2H-MoS2 (No. 194), Br(S) defect
functional: r²SCAN+rVV10 with HSE06 band edges
remark: a charge may not be stable; this method missed its lab check
acceptor level (0/-) above Ev: 1.38 eV
acceptor level (0/-) below Ec: 0.09 eV

wurtzite GaN co-doped with Mg (4.17% of cation sites) and Si (4.17% of cation sites), 0 GPa, Ga44Mg2Si2N48 quasirandom supercell, single configuration
functional: r²SCAN+rVV10
(Z*11 + Z*22)/2 of Ga, mean, with axis 3 along c: 2.63 e
average Born effective charge of Ga along the c axis: 2.76 e
(Z*11 + Z*22)/2 of Mg, mean, with axis 3 along c: 1.86 e
average Born effective charge of Mg along the c axis: 1.99 e
(Z*11 + Z*22)/2 of Si, mean, with axis 3 along c: 3.12 e
average Born effective charge of Si along the c axis: 3.19 e

Si (No. 227), interstitial Co at the Frank partial of interstitial type, Burgers vector 1/3⟨111⟩, line along ⟨110⟩, fault plane (111), core structure: 5/7 ring, with every atom fourfold, one defect per 15.4 Å of line
functional: HSE06 on r²SCAN geometries
remark: the same calculation in r2SCAN missed its lab check
dislocation binding energy for a Fermi level 0.19 eV above the valence band maximum, positive if attractive: 0.17 eV
dislocation binding energy for a Fermi level 0.8 eV above the valence band maximum, positive if attractive: 0.48 eV

electron ionization of gaseous GaF2(OH) with neutral loss of GaF2 to leave OH⁺ and 2 free electrons
functional: B2GP-PLYP-D3(BJ)//ωB97X-D3(BJ)
remark: not checked against measurements
thermochemical threshold Eth(0 K): 17.18 eV

gaseous CH2FCHF2, name: 1,1,2-trifluoroethane
functional: ωB97M-V//ωB97X-D3(BJ)
remark: not checked against measurements; the ion is at best metastable
adiabatic electron affinity for forming the anion as weakly bound fragments: -0.47 eV

wurtzite ZnO co-doped with Li (8.33% of cation sites) and In (8.33% of cation sites), 0 GPa, Zn40Li4In4O48 quasirandom supercell, single configuration
functional: LDA
remark: the same calculation in r2SCAN+rVV10 missed its lab check; the gap is narrow, which makes responses unsure
ε∞,⊥: 5.31
ε∞ parallel to c: 5.34

amorphous indium zinc oxide with an atomic In:Zn ratio of 1:1, O atom (neighbours Zn at 1.93 Å (which has 4 O), In at 2.08 Å (5 O), Zn at 2.12 Å (4 O), In at 2.24 Å (6 O); 2.93 Å from the defect) at an O vacancy (charge +2; the missing O was bonded to 1 In and 3 Zn; nearest metals Zn at 2.3 Å, Zn at 2.3 Å, Zn at 2.5 Å, In at 2.5 Å and Zn at 3.0 Å), spectrum broadened by 1 eV, photon energies calibrated using the experimental ZnO peak
functional: r²SCAN with a full core hole
remark: not checked against measurements; a learned potential made the glass
cross section at the 1st of 3 maxima in the O K-edge NEXAFS spectrum: 0.87 Mb
O K-edge XAS peak cross-section (peak 2 of 3): 0.66 Mb
σ_peak (O K-edge XAS, peak 3 of 3): 0.54 Mb

amorphous InGaZnO4, Zn atom (with a share of the trapped electrons; neighbours O at 2.02, 2.04 and 2.13 Å; nearest metal In at 2.61 Å; 1.7 Å from the defect) at an O vacancy holding one H (charge -1; as H on metal; the missing O was bonded to 3 In and 1 Zn; nearest metals Zn at 1.7 Å, In at 2.0 Å, In at 2.3 Å, In at 2.3 Å and Zn at 3.0 Å)
functional: r²SCAN ΔSCF
remark: not checked against measurements; a learned potential made the glass; it may ionize in a larger cell; metals trap two of the electrons, and in HSE06 such forms are almost never as stable as charge +1; without the cell's charged background, about 0.2 eV higher per unit of positive charge
Zn 2p binding energy relative to the average for zinc in the defect-free film: -0.16 eV

isolated Ir adatom on Ir(111) with 0.25 ML of Sn substituted into the surface layer
functional: RPBE
remark: not checked against measurements; the added element's arrangement is assumed
ΔE_hop, easy direction: 0.531 eV
Ea for exchange with a surface atom: 0.572 eV

amorphous In-Zn oxide (In:Zn = 1:5), O atom (neighbours Zn at 1.90 Å (which has 4 O), Zn at 1.93 Å (4 O), In at 2.04 Å (4 O); 2.77 Å from the defect) at an O vacancy holding two H (charge 0; as two H on metals; the missing O was bonded to 3 In; nearest metals In at 2.0 Å, In at 2.3 Å, In at 2.8 Å, Zn at 3.5 Å and Zn at 3.6 Å)
functional: r²SCAN
remark: such values missed their lab check; a learned potential made the glass
NQCC C_Q for ¹⁷O: 4.73 MHz
asymmetry parameter of the nuclear quadrupole interaction: 0.34

clean RuAl(110) slab, Cl atom (in Cl4Mo; bonded to Mo, and to Ru of the surface; one of 2 alike) of reacted MoCl5 (split into Cl4Mo (on Al and Ru) and Cl (on Al and Ru)), coverage = 1.00/nm2
functional: r²SCAN ΔSCF on r²SCAN+rVV10 geometries
remark: its lab check passed, but had no case like this; other products may be lower
Cl 2p3/2 BE (vs. EF, one-point calibration to experiment): 198.51 eV

orthorhombic perovskite O3PbZr (No. 55), Ag(Pb) defect, 4h Wyckoff site, 8 O neighbours, mean distance 2.73 Å
functional: G0W0@r²SCAN + r²SCAN relaxation energies
remark: less sure for a partly filled d or f shell; a charge may not be stable; the host's gap is unsure; not converged with the cell's size; not checked against measurements
transition level (-/3-) above Ev: 3.80 eV

the sublimation Mo2(O2CCF3)4(s) → Mo2(O2CCF3)4(g), molecular crystal, space group P-1, 1 formula unit per primitive cell
functional: r²SCAN-D4//rev-vdW-DF2
remark: the same calculation in rev-vdW-DF2 missed its lab check on differences between like compounds
sublimation energy at 0 K without ZPE: 141.9 kJ/mol
ΔH_sub(298 K): 135.4 kJ/mol
D4 term of the sublimation energy excluding zero-point and thermal effects: 71.1 kJ/mol

α-cristobalite SiO2(101) with 4.9 single silanols per nm², etch step (*O)3TiF + HF(g) + H2O(g) → (*O)2TiF2···*OH + H2O(g) (HF adding across the Ti-O back bond, with H2O as the proton's relay; Ti in place of the reacting Si atom), 1.63 nm² cell
functional: transition-state theory on HSE06-D3(BJ)//r²SCAN+rVV10
remark: r2SCAN+rVV10 missed its lab check on barriers; a lower adsorbed state, with the proton already passed, may exist; the products lie above the transition state
log₁₀ of the surface reaction rate constant k (s⁻¹) from the adsorbed state at 25 °C: 8.3
log₁₀ of the surface reaction rate constant k (s⁻¹) from the adsorbed state at 250 °C: 10.1
log₁₀ of the surface reaction rate constant k (s⁻¹) from the adsorbed state at 600 °C: 11.0

(Mg, Nb) co-doped layered hexagonal GaN with 4.17% Mg and 2.08% Nb on the cation sites, layers held flat, 0 GPa, Ga45Mg2NbN48 quasirandom supercell, single configuration
functional: r²SCAN
remark: the same calculation in HSE06 missed its lab check
calculated electronic band gap (counting any defect levels): 1.8 eV

R3m-phase InGaZnO4 doped on the Zn site at Al/(Al + Zn) = 25 at.% (3.1×10²¹ Al atoms/cm³), non-SOC calculation, crystal with distinct Ga and Zn layers, ordered array of charge-neutral dopants, undoped lattice constants from r2SCAN
functional: HSE06 on r²SCAN geometries
remark: not checked against measurements
EF − E_CBM of the pure host at equal electron concentration with a homogeneous compensating background charge: 2.116 eV

gaseous AsClBr2⁻, doublet, anion of: dibromochloroarsine
functional: ωB97X-D3(BJ)
mode 1 harmonic frequency (6 modes sorted low to high): 21 cm^-1
mode 2 harmonic frequency (6 modes sorted low to high): 76 cm^-1
mode 3 harmonic frequency (6 modes sorted low to high): 126 cm^-1
mode 4 harmonic frequency (6 modes sorted low to high): 154 cm^-1
mode 5 harmonic frequency (6 modes sorted low to high): 174 cm^-1
mode 6 harmonic frequency (6 modes sorted low to high): 399 cm^-1

zinc-blende GaAs (F-43m), vacancy of Ga next to interstitial H, charge 0, spin 1, about Cs symmetry, nucleus: Ga with 4 As at 2.44 to 2.47 Å, 2.44 Å from the atom with the most spin, mean of 2 alike
functional: PBEsol on HSE06 geometries
remark: the ground state is unsure; not a gapped ground state in this method
Voronoi spin population of the atom: 0.012 electrons

amorphous In-Ga-Zn oxide (In:Ga:Zn = 1:4:1), Zn atom (bonded to 4 O; 2.91 Å from the defect) at an O vacancy holding one H (charge -1; as H on metal; the missing O was bonded to 1 In and 2 Ga; nearest metals Ga at 1.5 Å, In at 1.6 Å, Ga at 2.3 Å, Ga at 3.3 Å and Zn at 3.6 Å)
functional: r²SCAN
remark: such values missed their lab check; a learned potential made the glass; metals trap two of the electrons, and in HSE06 such forms are almost never as stable as charge +1
⁶⁷Zn quadrupolar coupling constant C_Q: -21.9 MHz
asymmetry parameter of the nuclear quadrupole interaction: 0.76

amorphous InGaZnO_x (In/Ga/Zn molar ratio 4/1/1), O atom (bonded to 1 In, 2 Ga and 1 Zn; 2.83 Å from the defect) at an O vacancy (charge 0; the missing O was bonded to 1 In, 1 Ga and 2 Zn; nearest metals Ga at 1.6 Å, In at 1.7 Å, Zn at 2.4 Å, Zn at 2.5 Å and Zn at 3.5 Å)
functional: r²SCAN
remark: not checked against measurements; a learned potential made the glass; with the core hole its sign may differ
O 1s binding energy shift in the initial-state approximation, relative to the O mean in the pristine film: 0.41 eV
initial-state contribution to the O 1s binding energy shift, referenced to the same atom with no defect present: 0.03 eV

adsorbed AlO on W(110)
functional: RPBE//rev-vdW-DF2
remark: the same calculation in rev-vdW-DF2 missed its lab check
formation energy E_f with respect to solid aluminum and gaseous H2O and H2: -1.42 eV

the gas-phase reaction Zn(iPr)2 + H2O → Zn(iPr)(OH) + C3H8
functional: PBE0-D3(BJ)
modulus of the imaginary harmonic frequency of the transition structure: 1352 cm^-1
r‡(O···H), breaking: 1.224 Å
r‡(Zn···C), breaking: 2.214 Å
transition-state C-H bond length (bond being formed): 1.452 Å
transition-state Zn-O bond length (bond being formed): 2.019 Å

gaseous TiClBr3⁻, doublet, anion of: tribromochlorotitanium
functional: ωB97X-D3(BJ)
zero-point energy: 0.102 eV
min. harmonic vib. freq.: 35 cm^-1
highest harmonic vibrational frequency: 412 cm^-1

gas-phase reaction Ba(acnac)2 → Ba(acnac) + acnac, acnac: 4-methylamino-3-penten-2-onato
functional: PBE0-D3(BJ)
interatomic distance from barium to the nitrogen atom of the leaving ligand in the reactant: 2.632 Å
interatomic distance from barium to the oxygen atom of the leaving ligand in the reactant: 2.501 Å
total Wiberg-Mayer bond index to the leaving ligand: 0.30
Σq_Bader over the atoms of the leaving ligand, reactant state: -0.82 e
bond snapping energy (electronic, unrelaxed fragments): 469 kJ/mol